Q: What does DFT-r2SCAN give for GaMnZr [Imma, orthorhombic]?
A: The μ_0M_s is 0.57 T and the spin polarization at the Fermi level is -19 %.

Q: What does DFT-r2SCAN give for GaPt2Ba [Pmmn, orthorhombic]?
A: The Ba 5d PDOS at E_F (states/eV/Ba atom) is 0.20, the Pt 5d PDOS at E_F (states/eV/Pt atom) is 0.16, the Ga 4s PDOS at E_F (states/eV/Ga atom) is 0.061 and the Ga 4p PDOS at E_F (states/eV/Ga atom) is 0.43.